{"compound": "Zr2PtZn", "space_group": "P4mm", "method": "GGA-PBE", "electronic density of states near the Fermi level (within about 0.4 eV) [states/eV per atom]": 0.580}
{"compound": "Co₂Ni₂Cu", "space_group": "#166", "method": "MACE-MPA-0 (machine-learned potential)", "remark": "without LO-TO splitting", "highest Γ-point phonon frequency [cm-1]": 270}
{"compound": "PtSe₂", "system": "I-on-Se substitution (I(Se)) in a sheet, 1-in-24 replacement", "method": "GGA-PBEsol", "unit cell dimension a [Å]": 3.706, "thickness d from the bottommost to the topmost atom [Å]": 3.105, "average distance from the dopant site to its 3 nearest neighbors [Å]": 2.774, "areal strain based on area per atom [%]": 0.390}
{"compound": "Zr₂CN", "space_group": "#129", "system": "neutral native C interstitial (Cᵢ), supercell of 32 atoms", "method": "GGA-PBEsol", "electronic density of states near the Fermi level (within about 0.4 eV) [states/eV per atom]": 0.244}
{"compound": "C", "system": "substitutional N dopant (N(C)) in a sheet, 1-in-32 replacement", "method": "PBE+D3", "remark": "doubtful: the moment doesn't fit the electron count, so bands are partly filled on this k-mesh", "total spin moment per cell [μ_B]": 0.556, "maximum local spin moment [μ_B]": 0.075}
{"compound": "ScAl₃O₆", "space_group": "#146", "system": "neutral Al vacancy defect (Vac(Al)) (site 2 of 3), supercell of 40 atoms", "method": "optB86b-vdW", "total spin moment per cell [μ_B]": 3, "maximum local spin moment [μ_B]": 0.293}
{"compound": "MoCoNiCu(100) slab", "space_group": "#119", "system": "5.4 Å thick film", "method": "GGA-PBE", "WF [eV]": 4.6}
{"compound": "ordered HgSe₀.₄Te₀.₆", "space_group": "#160", "method": "PET-OMAD-S (machine-learned potential)", "atomic volume [Å^3/atom]": 32}